First-principles data

initially clean Si(100)-p(2×2) (asymmetric dimers) with 3.4 HCl/nm² added, recoil ejection of H from the surface, kick along the outward normal to the H atom, which has 1 H-Si bond to the surface and lies 0.52 Å below the highest atom, 1.18 nm² cell at 0 K, one trajectory after a recoil of 3.722 eV by r2SCAN molecular dynamics => gain in potential energy (at 2.13 fs) 1.11 eV, gain in potential energy (at 4.94 fs) 2.51 eV, gain in potential energy (at 9.17 fs) 3.14 eV, gain in potential energy (at 15.22 fs) 3.39 eV
ML MoS2, one impact of a neutral 50 eV Ar atom, incident at 75° from the normal, on a line that passes 1.74 Å from S at the top and 1.81 Å from S at the top, slab at 0 K, depths below the host's highest atom, negative above it by r2SCAN molecular dynamics (remark: one trajectory, not a mean) => gain in potential energy (at 125.6 fs) 1.86 eV, gain in potential energy (at 167.1 fs) 1.53 eV